formula & symmetry & system & method & result \\
\hline
zirconium carbosulfide MAX phase & - & - & DFT (r2SCAN) & mean density of states in a window of roughly ±0.4 eV centred on E_F 0.234 states/eV per atom \\
tetragonal CuMnSb & I4̄m2 & Bi incorporated on the Sb sublattice, 1 out of 8 & DFT (r2SCAN) & mean density of states in a window of roughly ±0.4 eV centred on E_F 0.192 states/eV per atom; total spin moment m_s of the cell 0.013 Bohr magnetons; largest single-site spin moment (m_max) 4.170 Bohr magnetons \\
Lu3ScS4 & Pm-3m & neutral Sc vacancy, 32-atom cell & PW91 & mean density of states in a window of roughly ±0.4 eV centred on E_F 0.412 states/eV per atom \\
tetragonal Nb₂Cr₂CN & P4mm & F incorporated on the N sublattice, 1 out of 4 & DFT-PBEsol & mean density of states in a window of roughly ±0.4 eV centred on E_F 0.504 states/eV per atom \\